DFT results

## trigonal K6OSe2 (#164), shear strain of +4.5% between the [1-100] and [0001] directions
DFT (r2SCAN) results
onset of strong absorption (10 per μm): 3.244 eV
reflectance at 589 nm: 12.38 %
refractive index at 589 nm: 2.086
extinction coefficient at 589 nm: 0.011
refractive index at 193 nm: 1.361
extinction coefficient at 193 nm: 1.523